rhombohedral Sn3Zn2O5 (R-3m) by MACE-MPA-0 (machine-learned potential) -> lowest optical phonon at the zone centre (negative if imaginary) -168.5 cm⁻¹
zinc-blende Si0.5Ge0.5, +1.5% biaxial strain in the (001) plane by GFN1-xTB (tight binding) -> lowest optical phonon at the zone centre (negative if imaginary) 321.9 cm⁻¹
orthorhombic ordered Si0.5Sn0.5 (Imm2) by SevenNet-0 (machine-learned potential) -> lowest optical phonon at the zone centre (negative if imaginary) 56.99 cm⁻¹
orthorhombic lead metagermanate (PbGeO3) (Cmcm) by MACE-MPA-0+D3(BJ) (machine-learned potential) -> lowest optical phonon at the zone centre (negative if imaginary) 52.01 cm⁻¹